Simulation summary

| Formula | Symmetry | System | Method | Remark | A_iso(⁷⁵As) [MHz] | ⁷⁵As dipolar hyperfine coupling A_dip (A∥ = A_iso + 2A_dip) [MHz] |
|---|---|---|---|---|---|---|
| zinc-blende GaAs | F-43m | Pd on Ga's site, charge 0, spin 3/2, about Td symmetry, nucleus: As with 3 Ga at 2.45 Å and 1 Pd at 2.46 Å, 2.46 Å from the atom with the most spin, mean of 4 alike | r²SCAN on HSE06 geometries | the ground state is unsure; the isotropic part lacks core polarization; in a test radical the isotropic part was over 25% off the all-electron value | 73.3 | 25.4 |